Computed values

## Bi1 Ge1 Sb1 Te4 (C2/m), -2.4% biaxial strain in the (001) plane, other dimensions held
DFT-PBEsol results
theoretical energy band gap: 0.00 eV
experimental value: unstrained Bi1 Ge1 Sb1 Te4 (trigonal, R-3m): band gap = 0.2 eV

## Mo2 S7 Se1 W2 (Pm), -0.8% biaxial strain in the (001) plane
r²SCAN+D3(BJ) results
theoretical energy band gap: 1.04 eV